FeSeS in Pmn21 was studied in DFT-PBEsol, where its directional harmonic mean hole mass ⟨1/mh*⟩⁻¹ equals 0.745 m_e, its VRH shear modulus G equals 117.0 GPa, its Young's modulus (Voigt–Reuss–Hill average) equals 280.2 GPa, its Poisson's ratio (Voigt–Reuss–Hill average) equals 0.197 and its polycrystalline P-wave velocity equals 6.964 km s⁻¹.
Within DFT-PBEsol, the point defect Sc_Ti in orthorhombic Ge2HfSi2Ti in F222, No. 22 (doped with 25% scandium) is found to have a cell parameter a of 5.014 Å, a unit-cell parameter b of 8.576 Å, a c-axis lattice parameter of 8.895 Å, a ⟨d⟩ from the doped site to its 10 NNs of 2.836 Å and a relative change in mean atomic volume of 1.608 %.
Within DFT (LDA), the point defect In_Al in C15 Al2Ca in Fd-3m, No. 227 (1 out of 16) is found to have a N(E) within ~0.4 eV of EF of 0.516 states/eV per atom.
A (11-20) slab of hexagonal TaVN2 (tantalum vanadium nitride) in P-6m2, No. 187 (thickness t = 4.3 Å) was studied in DFT-PBEsol, where its N(E) within ~0.2 eV of EF equals 0.670 states/eV per atom and its electron spin polarization in an energy window around EF equals 16.35 %.